[r2SCAN+rVV10] LiAuIn2 (Fm-3m): highest Drude plasma frequency along any direction = 7.45 eV
[r2SCAN+rVV10] Y6Bi5Te7 (Pmm2): highest Drude plasma frequency along any direction = 5.94 eV, plasma frequency anisotropy (ω_p,max − ω_p,min) = 5.15 eV
[r2SCAN+rVV10] KAu8Ga14 (I4mm): highest Drude plasma frequency along any direction = 6.04 eV, plasma frequency anisotropy (ω_p,max − ω_p,min) = 3.63 eV
[r2SCAN+D4] SbTe2 (P-3m1): highest Drude plasma frequency along any direction = 4.57 eV, ρλ figure of merit = 16.0 10⁻¹⁶ Ω m², best-axis resistivity scaling figure of merit ρ_0 × λ = 15.1 10⁻¹⁶ Ω m², ρλ along the worst axis = 16.5 10⁻¹⁶ Ω m²